Calculated properties

SnTi2O6 [#5], +1.5% biaxial strain in (001), no Poisson relaxation; DFT (PBEsol); energy relative to the unstrained structure: 0.553 meV per atom; mean in-plane normal stress in the tension-positive convention: 0.334 GPa
K2PdC2 [#164], under biaxial strain of -2.25% in the (10-10) plane; DFT (PBEsol); energy relative to the unstrained structure: 12.95 meV per atom; mean in-plane normal stress in the tension-positive convention: -3.547 GPa
wurtzite ZnSe [#186], under biaxial strain of +2% in the (0001) plane; PET-MAD-S 1.6 (machine-learned potential); energy relative to the unstrained structure: 6.792 meV per atom; mean in-plane normal stress in the tension-positive convention: 2.339 GPa
Ge3SiO8 [#148], under biaxial strain of +1.2% in the (0001) plane; rigid-ion Morse (force field); energy relative to the unstrained structure: 3.918 meV per atom; mean in-plane normal stress in the tension-positive convention: 5.886 GPa